crystal, space group, system, method, remark, result
monoclinic Al₇BN₈, Cm, -, r²SCAN, -, highest polar LO phonon frequency 959 1/cm
trigonal Cs₂PtC₂, P3̄m1, absolute temperature 600 K, r²SCAN, -, median free path of the heat carriers 7.5 nm; median phonon group velocity (heat-carrying modes) 5.7 km/s; median τph (heat carriers) 1.3 ps
HfMoO4, C2/m, at 600 K, r2SCAN+U, -, 3rd-order/2nd-order force ratio in percent for thermal displacements with classical statistics 20; 4ph percentage of the scattering rate of heat-carrying modes 9; Wigner coherence term as a percentage of total κL 4
rock-salt hafnium carbide, Fm3̄m, -, r²SCAN, -, "vF,rms 0.74 ×10⁶ m/s; spin-summed Fermi-level DOS 0.12 per eV per atom; total e–ph coupling constant 0.19; electron–phonon transport coupling constant λtr 0.21; energy below which phonons contribute 50% of the transport coupling constant λtr 58 meV; ħω_ph at 50% of cumulative ρ(77 K) 17 meV"
ψ-Au₃In₂, -, "Au 4f level, reference: gold, in space group 225", r²SCAN, -, Fermi-referenced EB 84.54 eV; binding energy shift ΔEB 0.54 eV; initial-state contribution to the core-level shift 0.47 eV; screening contribution to ΔEB 0.07 eV
Ca2ZrSe4, Pbam, -, r2SCAN+rVV10, -, vibrational free energy F_vib at T = 50 K 26 meV per atom; vibrational free energy F_vib at T = 100 K 21 meV per atom; vibrational free energy F_vib at T = 200 K 0.0 meV per atom; vibrational free energy F_vib at T = 298 K -34 meV per atom; vibrational free energy F_vib at T = 600 K -179 meV per atom; vibrational free energy F_vib at T = 1000 K -431 meV per atom
monoclinic Y₄MnSe₇, Cm, -, r2SCAN+rVV10 and HSE06, -, high-frequency dielectric constant 7.32; vibrational part of the static dielectric constant 20.3; n 2.71; birefringence magnitude 0.077; below-gap reflectance 0.212; electronic part of the polarisability (αel) 48.1 Å³ per formula unit
rhombohedral Ba₂La₂ZnW₂O₁₂, R3̄, electrons in the conduction band, HSE06+SOC, -, "Seebeck coefficient (1e+18 cm⁻³ doping, 900 K) -816 μV K⁻¹; Seebeck coefficient (1e+19 cm⁻³ doping, 900 K) -617 μV K⁻¹; Seebeck coefficient (1e+20 cm⁻³ doping, 900 K) -419 μV K⁻¹; Seebeck coefficient (1e+21 cm⁻³ doping, 900 K) -218 μV K⁻¹"
orthorhombic Sr₄SbNTe, Cmcm, -, r2SCAN+SOC, "The undoped crystal's own electrons and holes change the coefficient by 10 μV/K or more up to 10¹⁹ per cm³ at 900 K, and the second set's often at heavier doping and lower temperature too. Those values hang on the gap, and on giving electrons and holes the same relaxation time. r2SCAN usually makes a gap too narrow. HSE06 gives these bands a gap of 1.09 eV", thermoelectric power of the undoped crystal at 600 K -178 μV K⁻¹; thermoelectric power of the undoped crystal at 900 K -131 μV K⁻¹
NdRhSi2, Cmcm, -, r²SCAN, -, superconducting transition temperature for μ* = 0.10 without 4f moments 5.3 K; superconducting transition temperature for μ* = 0.16 without 4f moments 2.6 K
C15 YIr₂, Fd3̄m, -, PBEsol+SOC, -, maximum phonon energy 28 meV
Bi3NbO7, P-1, -, r²SCAN, -, energy above the convex hull 0.0 meV per atom; cohesive energy 4.86 eV/atom; ρ 8.43 g/cm^3; formation energy E_f calculated with spin–orbit coupling (SOC) -1.720 eV/atom